DFT results

gas-phase abstraction Ru(CH2CHCHCH2)(PhEt) + CH3 → Ru(cyclo[C(CHCH3)CHCHCHCHCH])(CH2CHCHCH2) + CH4, PhEt: ethylbenzene | ωB97M-V//ωB97X-D3(BJ) | Eckart transmission coefficient for the highest-energy transition state at 100 °C 9.5 | Eckart transmission coefficient for the highest-energy transition state at 200 °C 3.7 | Eckart transmission coefficient for the highest-energy transition state at 300 °C 2.4 | Eckart transmission coefficient for the highest-energy transition state at 400 °C 1.9
addition reaction MoO2I2 + HI → MoO(OH)I3 in the gas phase | ωB97M-V//ωB97X-D3(BJ) | Eckart transmission coefficient for the highest-energy transition state at 100 °C 2.7 | Eckart transmission coefficient for the highest-energy transition state at 200 °C 1.8 | Eckart transmission coefficient for the highest-energy transition state at 300 °C 1.5 | Eckart transmission coefficient for the highest-energy transition state at 400 °C 1.3
gas-phase reaction MoO2Br2 + cyclo[OSiH2OSiH2OSiH2] → MoO2(OSiH2OSiH2OSiH2Br)Br, second reactant: a molecular model of a siloxane ring of three Si; surface modeled: silica | ωB97M-V//ωB97X-D3(BJ) | Eckart transmission coefficient for the highest-energy transition state at 100 °C 1 | Eckart transmission coefficient for the highest-energy transition state at 200 °C 1 | Eckart transmission coefficient for the highest-energy transition state at 300 °C 1 | Eckart transmission coefficient for the highest-energy transition state at 400 °C 1
bimolecular gas-phase insertion step SiH2 + SiH4 → Si2H6 | ωB97M-V//ωB97X-D3(BJ) | Eckart transmission coefficient for the highest-energy transition state at 100 °C 1 | Eckart transmission coefficient for the highest-energy transition state at 200 °C 1 | Eckart transmission coefficient for the highest-energy transition state at 300 °C 1 | Eckart transmission coefficient for the highest-energy transition state at 400 °C 1
the gas-phase protolysis SiH2I2 + HCl → SiH2ClI + HI | ωB97M-V//ωB97X-D3(BJ) | Eckart transmission coefficient for the highest-energy transition state at 100 °C 1 | Eckart transmission coefficient for the highest-energy transition state at 200 °C 1 | Eckart transmission coefficient for the highest-energy transition state at 300 °C 1 | Eckart transmission coefficient for the highest-energy transition state at 400 °C 1
exchange reaction NbBr5(g) + AlH3(g) → NbHBr4(g) + AlH2Br(g) | ωB97M-V//ωB97X-D3(BJ) | Eckart transmission coefficient for the highest-energy transition state at 100 °C 1 | Eckart transmission coefficient for the highest-energy transition state at 200 °C 1 | Eckart transmission coefficient for the highest-energy transition state at 300 °C 1 | Eckart transmission coefficient for the highest-energy transition state at 400 °C 1
gas-phase reaction MoOF4 + Si(NH2)(OSiH3)3 → Mo(OSi(OSiH3)3)(NH2)F4, second reactant: a molecular model of an amino group on oxide; surface modeled: silicon oxynitride | ωB97M-V//ωB97X-D3(BJ) | Eckart transmission coefficient for the highest-energy transition state at 100 °C 1.1 | Eckart transmission coefficient for the highest-energy transition state at 200 °C 1 | Eckart transmission coefficient for the highest-energy transition state at 300 °C 1 | Eckart transmission coefficient for the highest-energy transition state at 400 °C 1
reaction of HfF4 with HI to form HfF3I and HF in the gas phase | ωB97M-V//ωB97X-D3(BJ) | Eckart transmission coefficient for the highest-energy transition state at 100 °C 1 | Eckart transmission coefficient for the highest-energy transition state at 200 °C 1 | Eckart transmission coefficient for the highest-energy transition state at 300 °C 1 | Eckart transmission coefficient for the highest-energy transition state at 400 °C 1
addition reaction MoOCl3 + HCl → Mo(OH)Cl4 in the gas phase | ωB97M-V//ωB97X-D3(BJ) | Eckart transmission coefficient for the highest-energy transition state at 100 °C 3.2 | Eckart transmission coefficient for the highest-energy transition state at 200 °C 2 | Eckart transmission coefficient for the highest-energy transition state at 300 °C 1.6 | Eckart transmission coefficient for the highest-energy transition state at 400 °C 1.4
reaction of TiI4 with SiHCl3 to form Ti(SiCl3)I3 and HI in the gas phase | ωB97M-V//ωB97X-D3(BJ) | Eckart transmission coefficient for the highest-energy transition state at 100 °C 1.5 | Eckart transmission coefficient for the highest-energy transition state at 200 °C 1.3 | Eckart transmission coefficient for the highest-energy transition state at 300 °C 1.2 | Eckart transmission coefficient for the highest-energy transition state at 400 °C 1.1
the gas-phase abstraction MoCl5 + H → MoCl4 + HCl | ωB97M-V//ωB97X-D3(BJ) | Eckart transmission coefficient for the highest-energy transition state at 100 °C 1.1 | Eckart transmission coefficient for the highest-energy transition state at 200 °C 1.1 | Eckart transmission coefficient for the highest-energy transition state at 300 °C 1 | Eckart transmission coefficient for the highest-energy transition state at 400 °C 1
the gas-phase protolysis Rh(CH2CHCH2)3 + CH3CH(CH3)OH → Rh(CH3CH(CH3)O)(CH2CHCH2)2 + CH3CHCH2 | ωB97M-V//ωB97X-D3(BJ) | Eckart transmission coefficient for the highest-energy transition state at 100 °C 1 | Eckart transmission coefficient for the highest-energy transition state at 200 °C 1 | Eckart transmission coefficient for the highest-energy transition state at 300 °C 1 | Eckart transmission coefficient for the highest-energy transition state at 400 °C 1
gas-phase reaction MoO2Br2 + SiH3OH → MoO(OSiH3)(OH)Br2, second reactant: a molecular model of a lone silanol, in its smallest model; surface modeled: silica | ωB97M-V//ωB97X-D3(BJ) | Eckart transmission coefficient for the highest-energy transition state at 100 °C 4.6 | Eckart transmission coefficient for the highest-energy transition state at 200 °C 2.4 | Eckart transmission coefficient for the highest-energy transition state at 300 °C 1.8 | Eckart transmission coefficient for the highest-energy transition state at 400 °C 1.5
the gas-phase protolysis IrF6 + HN(CH3)2 → Ir(N(CH3)2)F5 + HF | ωB97M-V//ωB97X-D3(BJ) | Eckart tunneling factor at the highest transition state (100 °C, quartet path) 1 | Eckart tunneling factor at the highest transition state (200 °C, quartet path) 1 | Eckart tunneling factor at the highest transition state (300 °C, quartet path) 1 | Eckart tunneling factor at the highest transition state (400 °C, quartet path) 1
the gas-phase abstraction Si(CH3)3(N(CH3)2) + OH → Si(CH2)(CH3)2(N(CH3)2) + H2O | ωB97M-V//ωB97X-D3(BJ) | Eckart transmission coefficient for the highest-energy transition state at 100 °C 1 | Eckart transmission coefficient for the highest-energy transition state at 200 °C 1 | Eckart transmission coefficient for the highest-energy transition state at 300 °C 1 | Eckart transmission coefficient for the highest-energy transition state at 400 °C 1
gas-phase reaction MoF6 + Si(NH2)4 → Mo(NH2)F5 + SiF(NH2)3, second reactant: a molecular model of an amino group; surface modeled: silicon nitride | ωB97M-V//ωB97X-D3(BJ) | Eckart transmission coefficient for the highest-energy transition state at 100 °C 1 | Eckart transmission coefficient for the highest-energy transition state at 200 °C 1 | Eckart transmission coefficient for the highest-energy transition state at 300 °C 1 | Eckart transmission coefficient for the highest-energy transition state at 400 °C 1
gas-phase ligand exchange InCp + Al(CH3)3 → In(CH3) + Al(CH3)2Cp | ωB97M-V//ωB97X-D3(BJ) | Eckart transmission coefficient for the highest-energy transition state at 100 °C 1 | Eckart transmission coefficient for the highest-energy transition state at 200 °C 1 | Eckart transmission coefficient for the highest-energy transition state at 300 °C 1 | Eckart transmission coefficient for the highest-energy transition state at 400 °C 1
the gas-phase oxidative addition RhCl(PF3)2 + SiH2Cl2 → Rh(SiH2Cl)Cl2(PF3)2 | ωB97M-V//ωB97X-D3(BJ) | Eckart transmission coefficient for the highest-energy transition state at 100 °C 1 | Eckart transmission coefficient for the highest-energy transition state at 200 °C 1 | Eckart transmission coefficient for the highest-energy transition state at 300 °C 1 | Eckart transmission coefficient for the highest-energy transition state at 400 °C 1
the gas-phase oxidative addition Rh(EtCp) + NH3 → RhH(EtCp)(NH2) | ωB97M-V//ωB97X-D3(BJ) | κ_Eck (highest-energy TS, triplet channel, 100 °C) 2.2 | κ_Eck (highest-energy TS, triplet channel, 200 °C) 1.6 | κ_Eck (highest-energy TS, triplet channel, 300 °C) 1.4 | κ_Eck (highest-energy TS, triplet channel, 400 °C) 1.3
gas-phase reaction H2O + cyclo[OSiH2OSiH2OSiH2OSiH2] → HOSiH2OSiH2OSiH2OSiH2OH, second reactant: a molecular model of a siloxane ring of four Si; surface modeled: silica | ωB97M-V//ωB97X-D3(BJ) | Eckart transmission coefficient for the highest-energy transition state at 100 °C 1.5 | Eckart transmission coefficient for the highest-energy transition state at 200 °C 1.3 | Eckart transmission coefficient for the highest-energy transition state at 300 °C 1.2 | Eckart transmission coefficient for the highest-energy transition state at 400 °C 1.1
gas-phase reaction Si(CH3)3(NHSi(CH3)3) + cyclo[OSiH2OSiH2OSiH2] → Si(CH3)3(NHSiH2OSiH2OSiH2OSi(CH3)3), second reactant: a molecular model of a siloxane ring of three Si; surface modeled: silica | ωB97M-V//ωB97X-D3(BJ) | Eckart transmission coefficient for the highest-energy transition state at 100 °C 1 | Eckart transmission coefficient for the highest-energy transition state at 200 °C 1 | Eckart transmission coefficient for the highest-energy transition state at 300 °C 1 | Eckart transmission coefficient for the highest-energy transition state at 400 °C 1
gas-phase reaction Si(OCH3)3(CH2CH2CH3) + SiF(OSiH3)3 → SiF(OCH3)2(CH2CH2CH3) + Si(OCH3)(OSiH3)3, second reactant: a molecular model of a fluoride; surface modeled: silica | ωB97M-V//ωB97X-D3(BJ) | Eckart transmission coefficient for the highest-energy transition state at 100 °C 1 | Eckart transmission coefficient for the highest-energy transition state at 200 °C 1 | Eckart transmission coefficient for the highest-energy transition state at 300 °C 1 | Eckart transmission coefficient for the highest-energy transition state at 400 °C 1
reaction of NbI5 with HCl to form NbClI4 and HI in the gas phase | ωB97M-V//ωB97X-D3(BJ) | Eckart transmission coefficient for the highest-energy transition state at 100 °C 1.3 | Eckart transmission coefficient for the highest-energy transition state at 200 °C 1.2 | Eckart transmission coefficient for the highest-energy transition state at 300 °C 1.1 | Eckart transmission coefficient for the highest-energy transition state at 400 °C 1.1
gas-phase oxidative addition MoHCp(CO)2 + NH3 → MoH2(NH2)Cp(CO)2 | ωB97M-V//ωB97X-D3(BJ) | Eckart transmission coefficient for the highest-energy transition state at 100 °C 2.2 | Eckart transmission coefficient for the highest-energy transition state at 200 °C 1.7 | Eckart transmission coefficient for the highest-energy transition state at 300 °C 1.4 | Eckart transmission coefficient for the highest-energy transition state at 400 °C 1.3